{"formula": "aqueous [WOF₃(H₂O)₂] + e⁻ = [WF₃(OH)₂(H₂O)]⁻", "xc": "PBE0-D3(BJ)/SMD//B3LYP-D4 with no outer waters and a literature proton hydration energy", "remark": "the same calculation in ωB97M-V/SMD missed its lab check; the method's mean absolute error on like measurements is 0.38 V; a species may have a lower form", "standard reduction potential vs. SHE [V]": -1.07}
{"formula": "cathodic half-reaction [Mn(NH₃)₅(H₂O)]³⁺ + e⁻ → [Mn(NH₃)₅(H₂O)]²⁺ in aqueous medium", "xc": "r2SCAN-D4/SMD//B3LYP-D4 with 12 explicit outer waters", "remark": "the method's mean absolute error on like measurements is 0.30 V", "standard reduction potential vs. SHE [V]": 0.40}
{"formula": "cathodic half-reaction [Ni(NH₃)₄(H₂O)₂]³⁺ + e⁻ → [Ni(NH₃)₄(H₂O)₂]²⁺ in aqueous medium", "xc": "ωB97M-V/C-PCM//B3LYP-D4 with no outer waters and a literature proton hydration energy", "remark": "the same calculation in ωB97M-V/SMD missed its lab check", "standard reduction potential vs. SHE [V]": 2.46}
{"formula": "[Cu(C₄H₄O₅)(H₂O)₅](aq) + e⁻ ⇌ [Cu(C₄H₄O₅)(H₂O)₃]⁻(aq) + 2 H₂O", "case": "ligand, in any protonation state: L-malate", "xc": "LC-ωPBE-D3(BJ)/SMD//B3LYP-D4 with no outer waters and a literature proton hydration energy", "remark": "the same calculation in ωB97M-V/SMD missed its lab check; the method's mean absolute error on like measurements is 0.44 V", "standard reduction potential vs. SHE [V]": 0.35}
{"formula": "aqueous [TiCl₄(H₂O)₂]⁰/⁻ redox couple", "xc": "ωB97M-V/C-PCM//B3LYP-D4 with no outer waters and a literature proton hydration energy", "remark": "the same calculation in ωB97M-V/SMD missed its lab check", "standard reduction potential vs. SHE [V]": 1.00}
{"formula": "[Cu(H₂PO₄)₂(H₂O)₄](aq) + e⁻ ⇌ [Cu(H₂PO₄)₂(H₂O)]⁻(aq) + 3 H₂O", "case": "ligand, in any protonation state: phosphate", "xc": "ωB97M-V/C-PCM//B3LYP-D4 with no outer waters and a literature proton hydration energy", "remark": "the same calculation in ωB97M-V/SMD missed its lab check", "standard reduction potential vs. SHE [V]": 0.41}
{"formula": "the aqueous half-reaction [WOF3(H2O)2] + H⁺ + e⁻ ⇌ [WF3(OH)(H2O)2]", "xc": "PBE0-D3(BJ)/SMD//B3LYP-D4 with no outer waters", "remark": "the same calculation in ωB97M-V/SMD missed its lab check; the method's mean absolute error on like measurements is 0.38 V", "standard reduction potential vs. SHE [V]": -0.81}
{"formula": "one-electron reduction of aqueous [WOF₂(OH)₂]⁻, with uptake of H₂O and one H⁺, to [WF₂(OH)₃(H₂O)]⁻", "xc": "r2SCAN-D4/SMD//B3LYP-D4 with no outer waters", "remark": "the same calculation in ωB97M-V/SMD missed its lab check; the method's mean absolute error on like measurements is 0.26 V", "standard reduction potential vs. SHE [V]": -1.35}
{"formula": "2-electron reduction of aqueous [PtCl(OH)₄(H₂O)]⁻ to [PtCl(OH)₂(H₂O)]⁻ with uptake of 2 H⁺ and loss of 2 H₂O", "xc": "LC-ωPBE-D3(BJ)/SMD//B3LYP-D4 with no outer waters", "remark": "the same calculation in ωB97M-V/SMD missed its lab check; the method's mean absolute error on like measurements is 0.44 V", "standard reduction potential vs. SHE [V]": 1.05}
{"formula": "the aqueous half-reaction [Ce(H3SiO4)(H2O)7]³⁺ + e⁻ ⇌ [Ce(H3SiO4)(H2O)7]²⁺", "case": "ligand, in any protonation state: silicate", "xc": "ωB97M-V/SMD//B3LYP-D4 with 12 explicit outer waters", "remark": "the method's mean absolute error on like measurements is 0.19 V", "standard reduction potential vs. SHE [V]": 1.89}
{"formula": "the aqueous half-reaction [Cu(C3H5O3)(H2O)4]⁺ + e⁻ ⇌ [Cu(C3H5O3)(H2O)2] + 2 H2O", "case": "ligand, in any protonation state: L-lactate", "xc": "PBE0-D3(BJ)/SMD//B3LYP-D4 with 12 explicit outer waters", "remark": "the method's mean absolute error on like measurements is 0.19 V", "standard reduction potential vs. SHE [V]": 0.32}
{"formula": "aqueous half-reaction [SnCl2(H2O)4]²⁺ + 2 e⁻ ⇌ [SnCl2(H2O)] + 3 H2O", "xc": "DLPNO-CCSD(T)/CBS//B3LYP-D4 plus ωB97M-V/SMD solvation with no outer waters and a literature proton hydration energy", "remark": "the same calculation in ωB97M-V/SMD missed its lab check; the method's mean absolute error on like measurements is 0.29 V", "standard reduction potential vs. SHE [V]": 0.88}